Computed values

[r2SCAN+SOC] Sc3Rh4Cu in R-3m: density of states within about 0.4 eV of the Fermi energy = 0.406 states/eV per atom
[HSE] Cd2 O7 Ta2 in C2/m: absorption edge at α = 10 μm⁻¹ = 5.334 eV, optical reflectance for 589 nm light = 9.886 %, RI at 589 nm = 1.917, extinction coefficient κ (λ = 589 nm) = 0.000, RI at 193 nm = 2.417, extinction coefficient κ (λ = 193 nm) = 0.656